First-principles data

[DFT-r2SCAN] Ge₂SbScTe₅ (Cm), (0 1 0) face, thickness t = 8.9 Å: electron affinity = 4.4 eV
[DFT-PBEsol] LuTe (P6₃/mmc): density of states within about 0.4 eV of the Fermi level = 0.688 states/eV per atom
[DFT-PBE] rock-salt LuN, (0 0 1) face, thickness t = 14.1 Å (remark: doubtful: it includes the strain energy of another functional's geometry): surface energy = 1.2 J/m²
[optB88-vdW] MoPt2 (Immm): density of states within about 0.2 eV of the Fermi level = 0.597 states/eV per atom, mean Fermi velocity = 5.495 10⁵ m/s
[DFT-r2SCAN] AuTl₂ (I4/mcm), (1 0 1) face, thickness t = 11.1 Å: work function = 3.7 eV
[DFT (LDA)] Pb₅S₃SeTe (R3m), Bi dopant on a Pb site (site 1 of 5), 1 in every 20 substituted (remark: doubtful: it includes the strain energy of another functional's geometry): substitution energy = 0.9 eV
[MACE-MPA-0 (machine-learned potential)] rock-salt CdS (Fm3̄m), Hg dopant on a Cd site, 1 in every 16 substituted: substitution energy = 1.2 eV
[DFT-PBEsol] AlIn₃P₂Sb₂ (R3m), neutral In vacancy (next to 1 P and 3 Sb), 32-atom simulation cell, with respect to the elemental phases (remark: doubtful): defect formation energy = 1.2 eV
[AM05] TiTaRu2 (P4/mmm), (110) surface, 6.5 Å film: work function = 4.3 eV
[rev-vdW-DF2] Hf₂S₂SeTe (P3m1): density of states within about 0.4 eV of the Fermi level = 0.187 states/eV per atom
[r²SCAN+SOC] C₅Hf₃Zr₂ (R3̄m), P dopant on a C site (next to 6 Zr), dopant: P, 20%: density of states within about 0.4 eV of the Fermi level = 0.157 states/eV per atom
[PBE+D3(BJ)] HfS₅Se₃Sn₃ (Cm): mean distance from Sn to its 6 nearest neighbours = 2.644 Å, mean distance from Hf to its 6 nearest neighbours = 2.592 Å